Computed values

| crystal | symmetry | case | functional | remark | result |
|---|---|---|---|---|---|
| BiAuPtBaSb | P2_1/m, no. 11 | - | GGA-PBEsol | - | DOS within ~0.4 eV of EF 0.352 states/eV per atom |
| Zr4ZnGa | P4/mcc | - | DFT-LDA | - | DOS within ~0.4 eV of EF 1.174 states/eV per atom |
| TiRhCo2 | P4/mmm | Ir substituting for Rh, 1 in 8 | r2SCAN+rVV10 | - | DOS within ~0.4 eV of EF 1.083 states/eV per atom |
| PtHfSe3Te | Pm, no. 6 | - | rev-vdW-DF2 | - | DOS within ~0.4 eV of EF 0.207 states/eV per atom |
| D022 Al3Ti | - | - | optB88-vdW | - | DOS within ~0.4 eV of EF 0.467 states/eV per atom |
| TaSi2 | P3112 | Ag substituting for Ta, 1 in 9 | GGA-PBEsol | - | DOS within ~0.4 eV of EF 0.309 states/eV per atom |
| USbBi | P4/nmm, no. 129 | neutral vacancy on the Bi sublattice, simulation box of 24 atoms | r²SCAN | - | DOS within ~0.4 eV of EF 0.765 states/eV per atom; spin polarization around the Fermi energy 0.10 %; total magnetization of the cell 0.154 μ_B; maximum site-projected spin moment 2.378 μ_B |
| Pt5ZnAl2 | Cmmm | - | GGA-PBEsol | - | DOS within ~0.4 eV of EF 0.207 states/eV per atom |
| CaTi2O4 | Cmcm | P substituting for Ti, 25% P | BEEF-vdW | - | DOS within ~0.4 eV of EF 0.280 states/eV per atom |
| Fe3Ni13 | P-6m2 | - | r²SCAN | - | DOS within ~0.4 eV of EF 0.793 states/eV per atom; spin polarization around the Fermi energy -63.85 %; maximum site-projected spin moment 3.101 μ_B |
| rocksalt InSe | - | W incorporated on the In sublattice, 1 out of 16 | GGA-PBEsol | - | DOS within ~0.4 eV of EF 0.378 states/eV per atom |
| Sn7Co5 | I4mm, no. 107 | Fe incorporated on the Co sublattice (9-fold site), 1 out of 15 | r2SCAN+rVV10 | - | DOS within ~0.4 eV of EF 0.592 states/eV per atom |
| CuIrBa2O6 | I4/m, no. 87 | - | r²SCAN | doubtful | DOS within ~0.4 eV of EF 0.414 states/eV per atom; maximum site-projected spin moment 1.463 μ_B |
| Zn5Ba | Cmcm, no. 63 | Au incorporated on the Zn sublattice (site 2 of 3), 1 out of 20 | r²SCAN | - | DOS within ~0.4 eV of EF 0.397 states/eV per atom |
| GaPd7As2Te2 | I4/mmm, no. 139 | - | HSE | - | DOS within ~0.4 eV of EF 0.255 states/eV per atom |
| Hg2CuTi-type CoMn2Ge | - | Mg incorporated on the Mn sublattice (next to 4 Ge and 4 Mn), with 25% magnesium | GGA-PBEsol | doubtful | DOS within ~0.4 eV of EF 0.583 states/eV per atom; spin polarization around the Fermi energy 40.10 %; total magnetization of the cell 7.093 μ_B; maximum site-projected spin moment 2.984 μ_B |